Simulation summary

Task: estimate the TASK result for an O vacancy with added NH near the interface of nitrided SiO2 on the polar faces of 4H-SiC (0.9 Å into the amorphous SiO2 from interface 1, the Si face, (0001), of 4H-SiC against nitrided SiO2) (remark: one site in one model; a metastable level in HSE06; the passivant doesn't stay bonded at the defect; includes a wider rearrangement of the stack; its rebonding leaves an atom further out short of a bond; the same calculation in HSE06 missed its lab check).
Answer: position of the +2/+1 charge transition level relative to the valence-band maximum of 4H-SiC 0.63 eV and position of the +1/0 charge transition level relative to the valence-band maximum of 4H-SiC 0.19 eV